Within MACE-MPA-0+D3(BJ) (machine-learned potential), CsRbNaIrCl6 in F-43m is found to have a Debye temperature (elastic) of 212.5 K.
Within r²SCAN, Mo$_{3}$S$_{2}$Se$_{2}$Te$_{2}$ in P3m1 (remark: doubtful: it includes the strain energy of another functional's geometry) is found to have a formation energy of -0.43 eV atom⁻¹.
Within PET-MAD-S 1.6 (machine-learned potential), Rb$_{4}$Na$_{2}$PAs in P$\bar{6}$m2 (lattice parameters set to K$_{4}$Na$_{2}$PAs values) is found to have a lowest zone-centre optic mode frequency (negative when imaginary) of 56.00 1/cm.
ordered Hf$_{2}$Se$_{0.5}$S$_{0.5}$ in P$\bar{6}$m2 was studied in GGA-PBEsol, where its formation energy equals -0.98 eV atom⁻¹.
Within rVV10, MgZnPb$_{2}$Br$_{8}$ in C2/m (-3% [010] uniaxial strain) is found to have an average volume per atom of 30.4 Å³ per atom.
Na$_{2}$CdSnS$_{4}$ in I$\bar{4}$ was studied in GGA-PBEsol, where its ε$_{s}$ equals 7.9.
Within r²SCAN, ScInSnAl in Pmmm is found to have a mean density of states in a window of roughly ±0.2 eV centred on E$_{F}$ of 0.420 states/eV per atom.
Within MACE-MPA-0 (machine-learned potential), Si$_{7}$C in Amm2 (under biaxial strain of -1% in the (010) plane) is found to have an average volume per atom of 17.5 Å³ per atom.
Within HSE, wurtz-stannite AgCd$_{2}$GaSe$_{4}$ is found to have an average volume per atom of 27.1 Å³ per atom.
Al4SiO8 in C2/m was studied in MACE-MPA-0 (machine-learned potential), where its shear modulus (VRH average) equals 107.3 GPa, its polycrystalline Young's modulus (Hill) equals 270.2 GPa, its ν$_{VRH}$ equals 0.259, its polycrystalline longitudinal sound velocity equals 9.796 km/s, its transverse sound velocity v$_{t}$ of the polycrystalline aggregate equals 5.585 km/s and its Debye temperature (elastic) equals 863.5 K.
Within DFT-LDA, Cd$_{2}$Hg$_{2}$SeTe$_{3}$ in R3m is found to have an average volume per atom of 32.0 Å³ per atom.
Within HISS, Sc$_{3}$LiAl$_{2}$ in P4/mmm is found to have a calculated band gap of 0.00 eV.